First-principles data

Co-åkermanite (CoCa2Si2O7) by hybrid DFT (HSE06) → calculated direct band gap 4.52 eV, volumetric mass density 3.30 g/cm^3, ΔE vs. competing phases 16 meV per atom
Be2Si2As3P (space group C2) by hybrid DFT (HSE06) → calculated direct band gap 1.67 eV
ferroelectric Nb2Bi2SrO9 by DFT (r2SCAN) → calculated direct band gap 2.82 eV [experiment: band gap 3.43 eV (orthorhombic)]
BaMgO2 (space group P3121) by hybrid DFT (HSE06) → calculated direct band gap 4.82 eV, calculated E_gap with SO coupling 4.70 eV
RbAuSe2O8 (space group C2/m) by hybrid DFT (HSE06) → calculated direct band gap 3.12 eV
PtCd8Ag16Si7O32 (space group P1) by hybrid DFT (HSE06) → calculated direct band gap 1.36 eV
Be2MgSe3 (space group Cc) by hybrid DFT (HSE06) → calculated direct band gap 3.84 eV, calculated E_gap with SO coupling 3.40 eV, volumetric mass density 3.90 g/cm^3, ΔE vs. competing phases 52 meV per atom
Sr7Ag8CrAs8O32 (space group P1) by hybrid DFT (HSE06) → calculated direct band gap 2.19 eV, volumetric mass density 5.20 g/cm^3, ΔE vs. competing phases 43 meV per atom